Simulation summary

formula; space group; functional; remark; result
Co4GeP3; No. 11; DFT-r2SCAN; the magnetic order is undecided; "maximum local magnetic moment 0.18 Bohr magnetons; unsigned degree of spin polarisation at E_F 46 %; E(lowest non-FM order) − E(FM) 1 meV per magnetic atom"
intermetallic Zr3Ni; No. 121; DFT-r2SCAN; the magnetic order is undecided; "maximum local magnetic moment 0.06 Bohr magnetons; saturation magnetic polarisation J_s 0.02 T; unsigned degree of spin polarisation at E_F 5 %; E(lowest non-FM order) − E(FM) 1 meV per magnetic atom"
Ba7Ru4O15Cl2; No. 166; DFT-r2SCAN; the magnetic order is undecided; "maximum local magnetic moment 1.40 Bohr magnetons; saturation magnetic polarisation J_s 0.05 T; unsigned degree of spin polarisation at E_F 100 %; E(lowest non-FM order) − E(FM) -16 meV per magnetic atom"
intermetallic WCoNi2; No. 139; DFT-r2SCAN; -; "maximum local magnetic moment 1.11 Bohr magnetons; saturation magnetic polarisation J_s 0.00 T; unsigned degree of spin polarisation at E_F 0.00 %; E(lowest non-FM order) − E(FM) -42 meV per magnetic atom"
CsSc4FeOsTe2; No. 65; DFT-r2SCAN; the magnetic order is undecided; "maximum local magnetic moment 1.60 Bohr magnetons; saturation magnetic polarisation J_s 0.00 T; unsigned degree of spin polarisation at E_F 0.00 %; E(lowest non-FM order) − E(FM) -1 meV per magnetic atom"
EuSc22HfTe12S24; No. 25; r²SCANh; the magnetic order is undecided; "maximum local magnetic moment 6.74 Bohr magnetons; saturation magnetic polarisation J_s 0.05 T"
intermetallic Fe2Co3Al; No. 164; DFT-r2SCAN; -; "maximum local magnetic moment 3.00 Bohr magnetons; saturation magnetic polarisation J_s 1.71 T; unsigned degree of spin polarisation at E_F 100 %; E(lowest non-FM order) − E(FM) 142 meV per magnetic atom"
Hf5Co2Ni10; Imm2; DFT-r2SCAN; -; "maximum local magnetic moment 1.33 Bohr magnetons; saturation magnetic polarisation J_s 0.13 T; unsigned degree of spin polarisation at E_F 24 %; E(lowest non-FM order) − E(FM) 9 meV per magnetic atom"
MnFeGe; Pnma; DFT-r2SCAN; -; "maximum local magnetic moment 3.37 Bohr magnetons; saturation magnetic polarisation J_s 1.58 T; unsigned degree of spin polarisation at E_F 8 %; E(lowest non-FM order) − E(FM) 100 meV per magnetic atom"
Na8GdGa6Ge5O24(CH4)(BH4); P2; DFT-r2SCAN; the magnetic order is undecided; "maximum local magnetic moment 6.80 Bohr magnetons; saturation magnetic polarisation J_s 0.10 T; E(lowest non-FM order) − E(FM) 0.0 meV per magnetic atom"
intermetallic Y2Mn3Al9; No. 63; DFT-r2SCAN; -; "maximum local magnetic moment 3.02 Bohr magnetons; saturation magnetic polarisation J_s 0.38 T; unsigned degree of spin polarisation at E_F 79 %; E(lowest non-FM order) − E(FM) 36 meV per magnetic atom"
yttrium silicide (Y5Si3); No. 140; DFT-r2SCAN; -; "maximum local magnetic moment 0.17 Bohr magnetons; saturation magnetic polarisation J_s 0.04 T; unsigned degree of spin polarisation at E_F 63 %"
WMn4Ni8Hg8; P4/m; DFT-r2SCAN; the magnetic order is undecided; "maximum local magnetic moment 3.43 Bohr magnetons; saturation magnetic polarisation J_s 0.53 T; unsigned degree of spin polarisation at E_F 17 %; E(lowest non-FM order) − E(FM) 3 meV per magnetic atom"
Y17Fe6SbO36; P1; r²SCANh; the magnetic order is undecided; "maximum local magnetic moment 3.72 Bohr magnetons; saturation magnetic polarisation J_s 0.44 T; E(lowest non-FM order) − E(FM) 1 meV per magnetic atom"
intermetallic ScTiAl4; No. 216; DFT-r2SCAN; -; "maximum local magnetic moment 0.85 Bohr magnetons; saturation magnetic polarisation J_s 0.10 T; unsigned degree of spin polarisation at E_F 33 %; E(lowest non-FM order) − E(FM) 15 meV per magnetic atom"
zirconium molybdenum oxide (ZrMoO4); No. 141; r²SCAN+U; -; "maximum local magnetic moment 1.31 Bohr magnetons; saturation magnetic polarisation J_s 0.37 T; E(lowest non-FM order) − E(FM) 1 meV per magnetic atom"